Compound	Space group	Method	Remark	Energy relative to the Imm2 order with 100% unlike pairs [meV/atom]
Li3TaNb2Co3Al3	P1	HISS	doubtful: it includes the strain energy of another functional's geometry	171.0